Computed values

bare TiN(100) versus amorphous SiO2 with 4.1 OH per nm², initial uptake of tricarbonyl(1,3-cyclohexadiene)ruthenium after the inhibitor (dimethylamino)trimethylsilane (100 Pa; a layer with a one-molecule gap in each cell wherever it stays), precursor at 10 Pa
functional: transition-state theory on optB88-vdW//r2SCAN+rVV10 (no better than guessing on published processes)
remark: r2SCAN+rVV10 missed its lab check on sticking probabilities; first steps on ideal surfaces, not a film's selectivity; one patch of a glass that a learned potential made; the limits are for a further step that takes 1 s or no time; the slab has a lower form; this approach missed its lab check on selectivity; uptake on SiO2 is rough; uptake on TiN(100) may be too high
lower bound of log10 of the TiN(100)-to-SiO2 uptake-rate ratio at 150 °C: 11.0
lower bound of log10 of the TiN(100)-to-SiO2 uptake-rate ratio at 250 °C: 8.6
upper limit of log10 of the uptake rate on TiN(100) over that on SiO2 at 150 °C: 18.4
upper limit of log10 of the uptake rate on TiN(100) over that on SiO2 at 250 °C: 17.9